First-principles data

Sr2Pd3Pt [R-3m] was studied in r2SCAN meta-GGA, where its shortest Pd–Pt distance equals 2.77 angstrom and its shortest Sr–Pd distance equals 3.24 angstrom.
MnNiRh2 [P4/mmm] was studied in r2SCAN meta-GGA, where its shortest Mn–Rh distance equals 2.61 angstrom and its shortest Ni–Rh distance equals 2.61 angstrom.
PON<sub>3</sub>F<sub>2</sub> [No. 2] was studied in r2SCAN+rVV10, where its NN N–N separation equals 1.12 angstrom, its shortest P–O distance equals 1.45 angstrom and its shortest P–F distance equals 1.53 angstrom.
Within r2SCAN meta-GGA, MgNi<sub>4</sub>Au [No. 216] is found to have a NN Ni–Ni separation of 2.38 angstrom, a shortest Mg–Ni distance of 2.79 angstrom and a shortest Ni–Au distance of 2.79 angstrom.
Within r2SCAN meta-GGA, Y<sub>3</sub>Ru<sub>2</sub>Ge [No. 123] is found to have a shortest Y–Ru distance of 2.93 angstrom and a shortest Y–Ge distance of 3.05 angstrom.
MnCo3 [Fm-3m] was studied in r2SCAN meta-GGA, where its NN Co–Co separation equals 2.46 angstrom and its shortest Mn–Co distance equals 2.46 angstrom.
La<sub>2</sub>CoN<sub>3</sub> [No. 71] was studied in r2SCAN meta-GGA, where its shortest Co–N distance equals 1.91 angstrom and its shortest La–N distance equals 2.51 angstrom.
Within r2SCAN meta-GGA, La<sub>2</sub>Ni<sub>2</sub>Zn [No. 65] is found to have a NN Ni–Ni separation of 2.48 angstrom, a shortest Ni–Zn distance of 2.72 angstrom and a shortest La–Ni distance of 2.93 angstrom.